DFT results

Fe2Co [I4/mmm], (110) surface, 5.9 Å film by HSE06 → calculated Eg 0.0 eV
MgHf4N5 [I4/m], (100) surface, 10.6 Å film by HSE06 → calculated Eg 0.0 eV
Ag3SiTe4(010) [No. 31], 7.6 Å thick by HSE03 → calculated Eg 0.0 eV
AgAs4Ba4Cu2Li [No. 8] by HSE06 → calculated Eg 0.6 eV
C49 Si2Zr(100), 3.7 Å thick by SCAN+rVV10 → calculated Eg 0.0 eV; vs observed: bulk Si2Zr (Cmcm): band gap 0 eV (metallic, no gap)
As5Ga6P [No. 8] by HSE06@PBE → calculated Eg 1.4 eV
Sc6SeS5 [C2/m], (010) surface, 16.5 Å film by r2SCAN+SOC → calculated Eg 0.0 eV
B4HfTa(11-20) [No. 191], 4.7 Å thick by HSE06 → calculated Eg 0.0 eV
CoRu5Sc6 [No. 71] by HSE06 → calculated Eg 0.0 eV
BaGa3(10-11) [No. 194], 14.5 Å thick by HSE06 → calculated Eg 0.0 eV
SSc4 [No. 166] by HSE06 → calculated Eg 0.0 eV
BCo2GeY, film, in (100) orientation,, ca. 7 Å thick, in the ordered crystal's own setting, outermost Co sites occupied by Ni by PBEsol → calculated Eg 0.0 eV
ScIn2N3 [P-3m1], (10-10) surface, 11.3 Å film by HSE06 → calculated Eg 0.0 eV
K2MgSSe3Zr [No. 6] by QSGW → calculated Eg 2.5 eV
GeTe2Y3(100) [No. 71], 4.2 Å thick by r²SCAN → calculated Eg 0.0 eV
In5N2P3(010) [No. 8], 5.8 Å thick by PBEsol → calculated Eg 0.8 eV
Ag2Br3Cs [No. 63] by PBEsol → calculated Eg 2.1 eV
Br3ClCsH2Rb [No. 5] by r2SCAN50 → calculated Eg 8.0 eV
ordered Hg0.6Zn0.4Se0.2Te0.8 [No. 44] by HSE06 → calculated Eg 0.5 eV
ordered LaP0.8As0.2, film, in (001) orientation,, parent-cubic {110} orientation, thickness of about 11 Å, with replacement of the outermost lanthanum by neodymium by r²SCAN → calculated Eg 0.0 eV
MoS5SeTa2 [No. 8], atomically thin sheet, 1-layer by HSE06+D3(BJ) → calculated Eg 0.0 eV
C3OTi4 [No. 166] by HSE06 → calculated Eg 0.0 eV
PtPd2Te6 [R-3], (10-11) surface, 11.3 Å film by r2SCAN+SOC → calculated Eg 0.0 eV
AgNbSe3(100) [No. 63], 6.9 Å thick by GAM → calculated Eg 0.4 eV
perovskite LuGaO3 [Pnma], (100) surface, 5.5 Å film by HSE06 → calculated Eg 4.0 eV
BiMoN3 [C2/c] by HSE06 → calculated Eg 1.2 eV
N2OZr2(001) [No. 12], 12.2 Å thick by HSE06 → calculated Eg 3.1 eV
CuSeY2(100) [No. 63], 3.9 Å thick by LDA → calculated Eg 0.0 eV
Co8N(111) [No. 225], 16.4 Å thick by HSE06 → calculated Eg 0.0 eV
AsB5BiP2Sb [No. 1] by HSE06 → calculated Eg 1.4 eV
AuBa4Sr(110) [No. 11], 10.6 Å thick by HISS → calculated Eg 0.0 eV
ordered Ta1.5Nb0.5Mn [No. 123] by HSE06 → calculated Eg 0.0 eV